{"compound": "Re(0001) with 1.0 Cl per nm² on its terrace", "system": "etch step *ReCl3 + *Cl → ReCl4(g) (the Re is an adatom, and takes Cl from the terrace), 1.05 nm² cell", "method": "r2SCAN+rVV10", "rhenium-chlorine distance in the transition-state geometry, for the bond that forms [Å]": 2.70, "Re-Cl interatomic distance at the saddle point, shorter of two bonds the reaction breaks [Å]": 2.80, "Re-Cl distance at the transition state, a bond that the reaction breaks, longer of two [Å]": 3.98, "lower bound on the imaginary frequency of the first-order saddle point [cm⁻¹]": 37}